DFT results

Crystal, Space group, System, Functional, DOS within ~0.4 eV of EF [states/eV per atom]
triclinic AsBi2La6Te3, No. 2, "neutral La vacancy (next to 1 As, 2 Bi and 3 Te), 36 atoms per supercell", HSE06, 0.314
tetragonal Al3IrPt2, No. 139, -, r2SCAN, 0.210